First-principles data

| compound | case | theory | remark | shortest intermolecular H···H contact (molecule to inhibitor) [angstrom] | height of the precursor Ru atom above the topmost heavy atom of the undisturbed layer [angstrom] | net molecular charge in the adsorbed state (Bader partitioning) [e] |
|---|---|---|---|---|---|---|
| a-SiO<sub>2</sub> (4.1 OH/nm²) | (1,3-cyclohexadiene)(p-cymene)ruthenium adsorbed on a full inhibitor layer of (dimethylamino)trimethylsilane (bound by SiMe3(NMe2) + H* → SiC3H9* + C2H7N; 2.8 per nm²), 1.45 nm² supercell | r2SCAN+rVV10 | one patch of a glass that a learned potential made; the slab has a lower form | 2.09 | 2.3 | 0.00 |
| bare TiN(100) slab | tricarbonyl(1,3-cyclohexadiene)ruthenium adsorbed on a full inhibitor layer of butylphosphonic acid (bound by BuPO3H2 → PC4H10O3* + ½ H2; 5.6 per nm²), less one molecule per cell,, 1.78 nm² supercell | r2SCAN+rVV10 | - | 2.18 | 1.6 | -0.01 |